Computed values

We ran r2SCAN+U on monoclinic Mg4CuO5 in C2/m, #12 and found that its density is 4.26 g/cm³ and its energy above competing phases is 21 meV/atom.
When trigonal Al4Si33C36 in P3m1, #156 (nonmagnetic calculation) is calculated with r2SCAN, the energy of formation is -0.22 eV/atom.